crystal  symmetry  measured  method  B0 [GPa]
CaF2-type Al₂Pt  -  -  GGA-PBEsol  137
Ga₂InScO₆  Cm  -  MACE-MPA-0 (machine-learned potential)  122
GaLaLi₂  Fm-3m  -  MACE-MPA-0 (machine-learned potential)  52
B1 NaH  -  bulk modulus 19 GPa (NaCl)  GGA-PBEsol  24